* magnesium indium chloride (MgInCl3) [R-3, #148]: vdW-DF3-opt2 ρ_calc 2.98 g/cm^3, formation energy with respect to competing phases 47 meV per atom
* cesium magnesium tin antimonide (CsMg4SnSb2) [P4/mmm, #123]: r2SCAN ρ_calc 3.84 g/cm^3, formation energy with respect to competing phases 56 meV per atom, cohesive energy per atom 2.47 eV/atom, density of states at the Fermi level 0.38 per eV per atom
* calcium beryllium silicide (CaBeSi) [P63/mmc, #194]: r2SCAN ρ_calc 2.25 g/cm^3, density of states at the Fermi level 0.209 per eV per atom
* cadmium gallium telluride (CdGa2Te4) [I-42m, #121]: r2SCAN+rVV10 ρ_calc 5.70 g/cm^3, formation energy with respect to competing phases 17 meV per atom, cohesive energy per atom 2.91 eV/atom [observed: CdGa2Te4 (defect chalcopyrite, I-4): density = 5.77 g/cm³]
* TaSiAs [P4/nmm, #129]: rev-vdW-DF2 ρ_calc 9.72 g/cm^3, formation energy with respect to competing phases -44 meV per atom, density of states at the Fermi level 0.26 per eV per atom
* indium gallium aluminum antimonide (InGaAl2Sb4) [R3m, #160]: r2SCAN+rVV10 ρ_calc 4.97 g/cm^3, formation energy with respect to competing phases 15 meV per atom, cohesive energy per atom 3.25 eV/atom
* scandium zirconium sulfide (Sc2ZrS4) [C2/m, #12]: r2SCAN ρ_calc 3.68 g/cm^3, formation energy with respect to competing phases 30 meV per atom, cohesive energy per atom 5.72 eV/atom, density of states at the Fermi level 0.33 per eV per atom
* LiCuBrCl [R3m, #160]: r2SCAN+D4 ρ_calc 3.60 g/cm^3, formation energy with respect to competing phases 52 meV per atom
* potassium thallium telluride (KTlTe2) [R-3m, #166]: r2SCAN+rVV10 ρ_calc 5.91 g/cm^3, formation energy with respect to competing phases 158 meV per atom, cohesive energy per atom 2.58 eV/atom
* calcium mercury chloride (CaHgCl4) [I41/a, #88]: r2SCAN+rVV10 ρ_calc 4.21 g/cm^3, formation energy with respect to competing phases 28 meV per atom
* Li4SnSb3 [P4/mmm]: PBE ρ_calc 4.91 g/cm^3, formation energy with respect to competing phases 39 meV per atom, cohesive energy per atom 2.61 eV/atom, density of states at the Fermi level 0.28 per eV per atom
* Pd-Pt compound PdPt [P63/mmc, #194]: r2SCAN ρ_calc 16.53 g/cm^3, formation energy with respect to competing phases 18 meV per atom, cohesive energy per atom 4.91 eV/atom, density of states at the Fermi level 1.51 per eV per atom
* Te3Cl2 [P21/c, #14]: r2SCAN+rVV10 ρ_calc 4.88 g/cm^3, formation energy with respect to competing phases -18 meV per atom, cohesive energy per atom 2.45 eV/atom [observed: density = 4.98 g/cm³ (single crystal, X-ray)]
* NaSr4B3N6 [Im-3m, #229]: r2SCAN ρ_calc 3.80 g/cm^3, formation energy with respect to competing phases -60 meV per atom, cohesive energy per atom 5.22 eV/atom [observed: density = 3.754 g/cm³ (cubic, calculated from X-ray cell)]
* Rh3H8 [I4/mmm]: r2SCAN ρ_calc 7.17 g/cm^3, formation energy with respect to competing phases -31 meV per atom, cohesive energy per atom 3.21 eV/atom, density of states at the Fermi level 0.13 per eV per atom
* Sr-Au compound SrAu4 [Cmmm, #65]: r2SCAN+rVV10 ρ_calc 12.73 g/cm^3, cohesive energy per atom 3.84 eV/atom, density of states at the Fermi level 0.335 per eV per atom